Simulation summary

[DFT (PBEsol)] In4NPAs2 (P3m1) (remark: without LO-TO splitting): maximum zone-center phonon frequency (no LO-TO splitting) = 486 cm-1
[DFT (PBEsol)] GaCu4Sc (F-43m) (remark: without LO-TO splitting): maximum zone-center phonon frequency (no LO-TO splitting) = 350 cm-1